With r2SCAN+rVV10, we obtain for NaPH2Se2 in C2/m an electrons per atom (filled shells, P 3p) of 3.1, an electrons per atom (filled shells, H 1s) of 0.9, a band centre from the valence band top (filled shells, H 1s) of -5.88 eV, an electrons per atom (filled shells, Se 4p) of 4.7 and a band centre from the valence band top (filled shells, Se 4p) of -1.65 eV.
With r²SCAN, we obtain for hafnium zirconium arsenide (Hf3ZrAs4) in P3m1, trigonal an electrons per atom (filled shells, Hf 5d) of 3.1, an electrons per atom (filled shells, Zr 4d) of 3.1, a band centre from the Fermi level (filled shells, Zr 4d) of -3.12 eV, an electrons per atom (filled shells, As 4s) of 1.5, a band centre from the Fermi level (filled shells, As 4s) of -12.07 eV and an electrons per atom (filled shells, As 4p) of 3.8.
With r²SCAN, we obtain for barium tantalum oxide (BaTa4O6) in P4/mmm, tetragonal an electrons per atom (filled shells, Ba 5p) of 5.9, a band centre from the Fermi level (filled shells, Ba 5p) of -13.92 eV, an electrons per atom (filled shells, Ta 5d) of 3.3, a band centre from the Fermi level (filled shells, Ta 5d) of -3.98 eV, an electrons per atom (filled shells, O 2p) of 4.9 and a band centre from the Fermi level (filled shells, O 2p) of -6.40 eV.
With r²SCAN, we obtain for the Mo-Rh-Pd compound Mo2RhPd in P4/mmm, tetragonal an electrons per atom (filled shells, Mo 4d) of 5.1, a band centre from the Fermi level (filled shells, Mo 4d) of -2.82 eV, an electrons per atom (filled shells, Rh 4d) of 8.1, a band centre from the Fermi level (filled shells, Rh 4d) of -3.43 eV, an electrons per atom (filled shells, Pd 4d) of 9.1 and a band centre from the Fermi level (filled shells, Pd 4d) of -3.90 eV.
Calculations on lithium lanthanum tungsten oxide (LiLaW2O8) in P-1, triclinic with r²SCAN yield an electrons per atom (filled shells, La 5d) of 1.0, a band centre from the valence band top (filled shells, La 5d) of -2.74 eV, an electrons per atom (filled shells, La 4f) of 0.2, a band centre from the valence band top (filled shells, La 4f) of -1.69 eV, an electrons per atom (filled shells, W 5d) of 3.1 and a band centre from the valence band top (filled shells, W 5d) of -3.73 eV.
With r²SCAN, we obtain for C36 Laves phase ScFe2 an electrons per atom (filled shells, Sc 3d) of 2.0, a band centre from the Fermi level (filled shells, Sc 3d) of -1.42 eV, an electrons per atom (filled shells, Fe 3d) of 6.8 and a band centre from the Fermi level (filled shells, Fe 3d) of -1.99 eV.
With r²SCAN, we obtain for Sc2CAs in P63/mmc an electrons per atom (filled shells, Sc 3d) of 1.7, an electrons per atom (filled shells, C 2p) of 3.5, a band centre from the Fermi level (filled shells, C 2p) of -1.74 eV, an electrons per atom (filled shells, As 4s) of 1.7, a band centre from the Fermi level (filled shells, As 4s) of -10.64 eV and an electrons per atom (filled shells, As 4p) of 3.8.
With r²SCAN, we obtain for CeCuGe in P63/mmc an electrons per atom (filled shells, Ce 5d) of 2.1, a band centre from the Fermi level (filled shells, Ce 5d) of -2.57 eV, an electrons per atom (filled shells, Ce 4f) of 1.2, a band centre from the Fermi level (filled shells, Ce 4f) of -0.32 eV, an electrons per atom (filled shells, Cu 3d) of 9.7 and a band centre from the Fermi level (filled shells, Cu 3d) of -3.33 eV.
With r²SCAN, we obtain for barium nickel arsenide (BaNi3As3) in Pm-3n, cubic an electrons per atom (filled shells, As 4p) of 3.9 and a band centre from the Fermi level (filled shells, As 4p) of -3.43 eV.
With r²SCAN, we obtain for Cu2InVS4 in Ama2 an electrons per atom (filled shells, Cu 3d) of 9.6, a band centre from the valence band top (filled shells, Cu 3d) of -2.38 eV, an electrons per atom (filled shells, In 5s) of 1.9, a band centre from the valence band top (filled shells, In 5s) of -2.88 eV, an electrons per atom (filled shells, In 5p) of 0.9 and an electrons per atom (filled shells, V 3d) of 3.9.
Calculations on the Y-Sc-Pd-Al compound YScPd4Al2 in P-6m2, hexagonal with r²SCAN yield an electrons per atom (filled shells, Al 3p) of 2.2 and a band centre from the Fermi level (filled shells, Al 3p) of -3.02 eV.
With r²SCAN, we obtain for YZnGa in P-6m2 an electrons per atom (filled shells, Y 4d) of 2.3, a band centre from the Fermi level (filled shells, Y 4d) of -2.10 eV, an electrons per atom (filled shells, Zn 3d) of 9.9, a band centre from the Fermi level (filled shells, Zn 3d) of -7.47 eV, an electrons per atom (filled shells, Ga 4s) of 1.3 and a band centre from the Fermi level (filled shells, Ga 4s) of -6.71 eV.